First-principles data

substrate-free Hf0.5Zr0.5O2 film with a thickness of 16 cation layers, cut parallel to the (101) plane of the polar Pca21 crystal, c-axis polarization, alternating hafnium and zirconium planes, uncovered surfaces by r2SCAN+rVV10 (remark: this method missed its lab check; it may have no barrier to the lower form; only metastable) => interlayer relaxation between cation layers 5 and 6 relative to the bulk (numbered from the positive polar surface) 0.7 %, interlayer relaxation between cation layers 6 and 7 relative to the bulk (numbered from the positive polar surface) 0.7 %
W(110), with half a layer of O in threefold hollows (2×1), Zn atom (in C2H5Zn; bonded to C, and to 3 W of the surface) of the adsorbed product of the step ZnEt2 → ZnEt* + Et*, coverage 0.88 per nm² by RPBE ΔSCF on r2SCAN+rVV10 geometries (remark: not checked against measurements; the product may have lower forms) => work-function-corrected Zn 2p3/2 core-level shift relative to Zn bonded to 2 C in gaseous ZnEt2 (adsorbate-free surface Φ added) -2.03 eV
a-Ga2O3, O atom (bonded to 3 Ga; 2.97 Å from the defect) at an O vacancy (charge 0; the missing O was bonded to 3 Ga; nearest metals Ga at 1.6 Å, Ga at 1.6 Å, Ga at 2.7 Å, Ga at 3.1 Å and Ga at 3.6 Å) by DFT (r2SCAN) (remark: not checked against measurements; a learned potential made the glass; with the core hole its sign may differ) => O 1s BE shift (initial state only) vs. mean O BE of the defect-free film -0.14 eV, O 1s binding energy shift in the initial-state approximation, relative to the same atom without the defect -0.05 eV
dissociation step *OC(O)CC(O)O → *CC(O)O + *CO2 on the (100) facet of Ir by r2SCAN+rVV10//rev-vdW-DF2 (remark: not checked against measurements) => reaction energy at infinite separation of the adsorbed species 0.26 eV
aqueous reaction of H3PO4 with SiF3–N(SiH3)2 (a molecular model of silicon nitride) to cleave the Si–N linkage, 4 additional explicit H₂O, etchant at 1 mol L⁻¹, associative reaction path by B3LYP-D4/C-PCM (remark: this method missed its lab check; ωB97M-V's Si-N barriers are far below those from measured etch rates) => ΔG at 25 °C from the lower to the upper of the two points defining the ωB97M-V barrier 25.2 kJ/mol
amorphous In-Zn mixed oxide with a molar In-to-Zn ratio of 1:5, Zn atom (bonded to 4 O; 3.39 Å from the defect) at an O vacancy holding one H (charge +1; as H on metal; the missing O was bonded to 2 In and 2 Zn; nearest metals Zn at 2.0 Å, In at 2.2 Å, Zn at 2.3 Å, In at 2.4 Å and In at 2.8 Å) by LAK on r2SCAN geometries (remark: such values missed their lab check; a learned potential made the glass) => C_Q(⁶⁷Zn) 20.2 MHz
CH2CHCH(CH2)O* dissociation to CH2CCH(CH2)O* + H* at the (100) surface of rhodium by harmonic transition-state theory on optB88-vdW//rev-vdW-DF2 (remark: the same calculation in rev-vdW-DF2 missed its lab check on barriers) => log₁₀ of the forward rate constant kf (s⁻¹) at 200 °C 5.3, log₁₀ of the forward rate constant kf (s⁻¹) at 300 °C 6.7, log₁₀ of the forward rate constant kf (s⁻¹) at 400 °C 7.7, log10 of the reverse rate coefficient in s⁻¹ per surface site at 300 °C, for unit coverages of the reacting species 7.6
wurtzite GaN [P63mc], In on Ga's site next to a vacancy of N, charge +2, spin 1/2, about Cs symmetry, nucleus: Ga with 3 N at 1.88 Å, 3.38 Å from the atom with the most spin by hybrid DFT (HSE06) (remark: the isotropic part lacks core polarization) => isotropic hyperfine parameter a(⁶⁹Ga) -43.8 MHz, ⁶⁹Ga anisotropic hyperfine parameter b (A∥ = a + 2b) 12.2 MHz
aqueous cleavage of the Al-O bond of [Al(OH)3-OSi(OH)3]⁻ (a cluster model of a silicate of Al) by water, 3 extra explicit H2O, pure water, hydrolysis reaction by LC-ωPBE-D3(BJ)/SMD//B3LYP-D4 (remark: this method missed its lab check; the change with temperature is unreliable; the metal has fewer neighbors than in many solids, so may react far more easily than its film; the metal may hold too few waters; ωB97M-V's barriers on metals are below measured ones; forms with a further bridge, which can be much lower, were left out) => log₁₀(k_TST/s⁻¹) per bond (pure H₂O, 80 °C) 2.8, log₁₀(k_TST/s⁻¹) per bond (pure H₂O, 160 °C) 2.9
MgZnO2 [Pmc21, #26], Ni_Zn, atomically ordered alloy by DFT (r2SCAN) => Q_Bader(Ni), q = +1 1.47 e, Q_Bader(Ni), q = 0 1.22 e
amorphous Ga-Zn mixed oxide with a molar Ga-to-Zn ratio of 1:2, H atom (neighbours Ga at 1.62 Å (which has 3 O), Zn at 1.94 Å (3 O); nearest O at 2.70 and 2.74 Å) at an O vacancy holding one H (charge -1; as H on metal; the missing O was bonded to 1 Ga and 3 Zn; nearest metals Ga at 1.8 Å, Zn at 2.1 Å, Zn at 2.2 Å, Zn at 2.8 Å and Zn at 3.2 Å) by DFT (r2SCAN) (remark: such values missed their lab check, which had only other elements; a learned potential made the glass; metals trap two of the electrons, and in HSE06 such forms are almost never as stable as charge +1) => ²H C_Q 0.070 MHz, electric field gradient asymmetry parameter 0.17
α-Al2O3, Ge_Al–Mg_Al pair, charge -1, spin 1/2, about C3 symmetry, nucleus: Al with 6 O at 1.85 to 2.00 Å, 3.53 Å from the atom with the most spin, mean of 3 alike by DD-PBE0 on HSE06 geometries (remark: this charge is never the stable one) => ²⁷Al CQ -3.75 MHz, Voronoi atomic spin population ρ 0.002 electrons
rock-salt TiC [Fm-3m], Mg on Ti's site by DFT (PBEsol) (remark: not checked against measurements) => change in defect formation energy at -1.5% volumetric strain under hydrostatic deformation 66 meV, change in defect formation energy at +1.5% volumetric strain under hydrostatic deformation -68 meV, strain-induced change in formation energy, (001) biaxial strain of -2% 123 meV, strain-induced change in formation energy, (001) biaxial strain of +2% -151 meV, ΔEf at -1% strain under uniaxial stress along [100] 27 meV, ΔEf at +1% strain under uniaxial stress along [100] -30 meV
tetragonal BaTiO3 [P4mm], Au on Ti's site by hybrid DFT (HSE06) (remark: the perfect host is probably unstable at 0 K) => maximum stable charge state 1 e, lower end of the stable charge-state range -3 e
amorphous mixed oxide of indium, gallium and zinc in the atomic proportions 1:4:1, O atom (neighbours Ga at 1.87 Å (which has 4 O), Ga at 1.92 Å (4 O), In at 2.19 Å (5 O); 2.87 Å from the defect) at an O vacancy (charge +1; the missing O was bonded to 3 Ga; nearest metals Ga at 1.8 Å, Ga at 2.1 Å, Ga at 3.0 Å, Zn at 3.1 Å and Ga at 3.5 Å) by HSE06 on r2SCAN geometries (remark: a learned potential made the glass; this form is never the stable one in HSE06) => spin-up minus spin-down s-electron count in the atomic PAW sphere 0.007 electrons, p-projected spin density integrated over the atomic PAW sphere 0.032 electrons
an O vacancy near the interface of amorphous Al2O3 on monolayer MoS2, 6.2 Å into the amorphous Al2O3 from interface 1, at a site bonded to 3 Al by HSE06+D3(BJ) (remark: one site in one model) => total spin magnetic moment (q = 0) 0.00 μB, minimum Al–Al distance across the vacancy (q = 0) 2.81 Å
SiO2(101) (α-cristobalite, single SiOH: 4.9 nm⁻²), Ga atom (in C4H10GaO3; bonded to 2 C, and to O of the surface) of the adsorbed product of the step O-GaEt2* + O3 → O-GaEt(CH2CH2-OOOH)* (earlier: GaEt3 binds at O-H and loses Et as C2H6), surface coverage 0.61 nm⁻² by r2SCAN+rVV10 (remark: the product may have lower forms) => d_Ga-C 1.96 Å, bond length between adsorbate Ga and surface O 1.89 Å, vertical position with respect to the top non-H surface atom prior to adsorption 1.1 Å
wurtzite BeO [P63mc, #186], Ir_Be by DFT (r2SCAN) (remark: this charge state isn't settled) => Q_Bader(Ir), q = 0 0.93 e
amorphous SiO2 between TiN(001) electrodes with 1.7 more O per nm², O atom (bonded to 2 Si at 1.61 to 1.66 Å with an angle of 134°; 2.6 Å from the defect's centre; 3.7 Å into the amorphous SiO2 from the electrode's outer plane) at an O vacancy (3.9 Å into the amorphous SiO2 from the electrode's outer plane) in a stack by PBEsol ΔSCF on r2SCAN geometries (remark: atoms' shifts narrowly missed their lab check; one small model of the interface; the shift's zero is unsure by a few tenths of an eV) => O 1s XPS chemical shift from the mean binding energy 3–5.5 Å from the metal electrode in defect-free amorphous SiO2 -0.11 eV, O 1s core-level shift in the initial-state approximation, referenced to the average over sites 3–5.5 Å from the metal in defect-free a-SiO2 0.13 eV, O 1s ΔBE, final-state part (ref. mean line 3–5.5 Å from the metal in defect-free a-SiO2) -0.24 eV
gas-phase dissociative electron attachment e⁻ + GeMe3(iPr) → GeMe2(iPr)⁻ + CH3 by CCSD(T)//ωB97X-D3(BJ) (remark: not checked against measurements) => thermochemical threshold at 0 K 2.11 eV
monoclinic Hf0.5Zr0.5O2, space group P21/c, with Sc on 6.25% and P on 6.25% of cation sites, zero pressure, one Hf14Zr14Sc2P2O64 SQS by DFT (LDA) (remark: not checked against measurements) => energy relative to the polar orthorhombic Pca2_1 phase -41.2 meV per formula unit
reaction Ru(acac)2(CO)2* + O* → Ru(acac)(CO)2* + CH3C(O)2CHC(CH3)O* on Ru(10-15), acac: acetylacetonate by harmonic transition-state theory on optB88-vdW//rev-vdW-DF2 (remark: the same calculation in rev-vdW-DF2 missed its lab check on barriers; the barrier may be far too high, as the path may not begin at the reactant's lowest pose; DFT didn't follow the whole path) => log10 of the forward rate constant in s⁻¹ at 200 °C, per site at unit coverages -3.4, log10 of the forward rate constant in s⁻¹ at 300 °C, per site at unit coverages -0.5, log10 of the forward rate constant in s⁻¹ at 400 °C, per site at unit coverages 1.5
elementary step C2H5* → CH3CH* + H* at the Hf/N-terminated (100) surface of HfN by RPBE//rev-vdW-DF2 (remark: not checked against measurements) => reaction energy at infinite separation of the adsorbed species 0.81 eV
bilayer of α-In2Se3-type In2Te3 (fourfold side down) on α-In2Se3-type In2Te3 (fourfold side up) in AcBbA CbBaC stacking, stacking listed bottom to top, anions in uppercase by optB86b-vdW (remark: not checked against measurements; sensitive to the choice of valence shells) => vertical separation between the closest atomic planes of neighboring layers 3.137 Å
monoclinic HfO2(-111) after fluorination to a coverage of 18.3 F/nm², one impact of a neutral 50 eV Ar atom, θ = 0°, impact point 0.1 Å from the topmost atom, F, trajectory 0.08 Å from F sitting 1.8 Å above the top and 0.69 Å from top-level Hf, T = 0 K by RPBE on r2SCAN geometries (remark: not checked against measurements; one trajectory, not a mean) => residual energy change ΔE (relaxed slab and departed species at rest minus unperturbed slab and free projectile) 7.30 eV
Mo(Nb) Σ3 (111)/[1-10] symmetric tilt grain boundary, bcc Mo host with Nb at the boundary, solute on the Mo site 2.9 Å away from the interface plane, boundary area of 0.69 nm² per solute atom by DFT (r2SCAN) (remark: this method missed its lab check) => solute segregation energy, referenced to a substitutional site in bulk Mo (negative values favour segregation) 0.09 eV
the gas-phase protolysis ReCl5 + N2H4 → Re(NH2NH)Cl4 + HCl by ωB97X-D3(BJ) => entropy of activation along the spin-triplet route from free reactants at 298 K (1 bar standard state) -174.4 J/(mol K), zero-point correction to the triplet barrier height measured from the separated reactants -6.1 kJ/mol
isolated Fe adatom on Cu(100) by transition-state theory on r2SCAN+rVV10 (remark: this method missed its lab check on barriers; the prefactor is assumed, and may be tenfold off) => exchange rate per path with a surface atom at 25 °C 0.050 s⁻¹, exchange rate per path with a surface atom at 100 °C 32 s⁻¹, exchange rate per path with a surface atom at 250 °C 50000 s⁻¹, exchange rate per path with a surface atom at 400 °C 3e+06 s⁻¹
one H sitting in an O vacancy of amorphous In-Ti oxide having In:Ti = 5:1, total charge 0, r(H–Ti) = 1.75 Å, r(H–In) = 1.99 Å, r(H···O) = 2.11 Å to the nearest O by DFT (r2SCAN) (remark: a learned potential made the glass) => Bader net charge on hydrogen -0.49 e
A-type La2O3, Hf_La–Zr_La pair, minimum-energy configuration at every charge state by DFT (r2SCAN) (remark: not checked against measurements) => (+2/0) CTL above the VBM 3.78 eV, pressure coefficient of the energy separation from the VBM up to the (+2/0) level 8 meV/GPa, shift per unit pressure of the (+2/0) trap depth measured from the conduction band edge, EC − ET -6 meV/GPa
bare amorphous InGaZnO4, band of the Al-O stretch of O bonded to Al and three Zn (mixed with the motion of the slab's own bonds; one mode per cell) at the reacting site before the step AlMe2* → AlMe* + Me* (earlier: AlMe3 monomer dissociates at its bond to Me), 1.2 nm² cell by r2SCAN+rVV10 (remark: such values missed their lab check in r2SCAN+rVV10; one small patch, and a learned potential made the glass) => harmonic wavenumber 669 1/cm, harmonic band position after H → D exchange 671 1/cm
gas-phase reaction WF6 + Si(NH2)(OSiH3)3 → W(NH2)F5 + SiF(OSiH3)3, second reactant: a molecular model of an amino group on oxide; surface modeled: silicon oxynitride by ωB97X-D3(BJ) => ΔrS(298 K, 1 bar) 3.9 J/(mol K), ΔZPE of reaction 2.2 kJ/mol